triclinic C₁₃H₁₅CuN₃O₆S [P1̄, #2]
functional: r2SCAN+rVV10
volume magnetization μ_0M: 0.033 T

triclinic AuNp(PO₄)₂ [P1̄, #2]
functional: r²SCAN
volume magnetization μ_0M: 0.11 T

RbPuTeCl2 [Cmcm]
functional: r2SCAN+rVV10
volume magnetization μ_0M: 0.34 T
spin polarization P at the Fermi energy: 100 %

Y3GaAl3 [Imm2]
functional: r²SCAN
volume magnetization μ_0M: 0.066 T
spin polarization P at the Fermi energy: 19 %

monoclinic MgCo₂V₂O₈ [Pm, #6]
functional: r2SCAN+U
volume magnetization μ_0M: 0.46 T

Cu2U3O8(CO3)2(OH)2·4H2O [P-1]
functional: r2SCAN+U+rVV10
volume magnetization μ_0M: 0.057 T

monoclinic C₁₈H₁₄Cl₂CoN₄ [Pc, #7]
functional: r2SCAN+rVV10
volume magnetization μ_0M: 0.080 T

hexagonal FePt₃O₈ [P6₃mc, #186]
functional: r²SCAN
volume magnetization μ_0M: 0.33 T
spin polarization P at the Fermi energy: 100 %

hexagonal La₆ZnBi₂ [P6̄2m, #189]
functional: r2SCAN+rVV10
volume magnetization μ_0M: 0.23 T
spin polarization P at the Fermi energy: 67 %

rhombohedral RbSr₃Cu₄Cl₁₂ [R32, #155]
functional: r2SCAN+U+rVV10
volume magnetization μ_0M: 0.019 T
spin polarization P at the Fermi energy: -100 %

triclinic Ni₂Mn₃W(PO₄)₆ [P1, #1]
functional: r2SCAN+U
volume magnetization μ_0M: 0.24 T

monoclinic Ba₂SrTcO₆ [P2₁/c, #14]
functional: r²SCAN
volume magnetization μ_0M: 0.075 T
spin polarization P at the Fermi energy: 100 %

hexagonal U₂PtAl₃ [P6₃/mmc, #194]
functional: r²SCAN
volume magnetization μ_0M: 0.45 T
spin polarization P at the Fermi energy: 31 %

TlAgCoCl4 [I-4]
functional: r2SCAN+U+rVV10
volume magnetization μ_0M: 0.17 T

Ca2NiO3Br [P4/nmm]
functional: r2SCAN+U+rVV10
volume magnetization μ_0M: 0.11 T
spin polarization P at the Fermi energy: 100 %

V4FeRu5 [P4/mmm]
functional: r²SCAN
volume magnetization μ_0M: 0.19 T
spin polarization P at the Fermi energy: -65 %

trigonal Gd₃N₂S [P3̄m1, #164]
functional: r²SCAN
volume magnetization μ_0M: 0.79 T
spin polarization P at the Fermi energy: -2 %

monoclinic Ba₄GdPd₃O₁₂ [C2/m, #12]
functional: r²SCAN
volume magnetization μ_0M: 0.23 T
spin polarization P at the Fermi energy: 89 %

monoclinic La₅Ir₂ [C2/c, #15]
functional: r²SCAN
volume magnetization μ_0M: 0.020 T
spin polarization P at the Fermi energy: 6 %

monoclinic RbPbVBr₆ [C2, #5]
functional: r2SCAN+U+rVV10
volume magnetization μ_0M: 0.072 T

tetragonal Ni₁₂ZnSn₃ [P4/mmm, #123]
functional: r²SCAN
volume magnetization μ_0M: 0.13 T
spin polarization P at the Fermi energy: -63 %

C12H16CoN6O2S2 [P-1]
functional: r2SCAN+rVV10
volume magnetization μ_0M: 0.087 T

monoclinic Na₃Ca₂PdO₆ [C2/m, #12]
functional: r²SCAN
volume magnetization μ_0M: 0.078 T
spin polarization P at the Fermi energy: -99 %

orthorhombic CrCoIr₂ [Amm2, #38]
functional: r²SCAN
volume magnetization μ_0M: 0.056 T
spin polarization P at the Fermi energy: -28 %